crystal & system & theory & remark & ⁷¹Ga quadrupolar coupling constant C_Q [MHz] \\
\hline
amorphous phase of InGaZnO$_{4}$ (3 K/ps quench) & Ga atom (bonded to 5 O; 2.43 Å from the defect) at interstitial H (charge -1; as a hydroxyl; nearest metals Ga at 2.4 Å, Ga at 2.4 Å, In at 2.6 Å, In at 2.7 Å and In at 2.9 Å) & HSE06 on r²SCAN geometries & such values missed their lab check; a learned potential made the glass; metals trap two of the electrons, and in HSE06 such forms are almost never as stable as charge +1 & -16.9 \\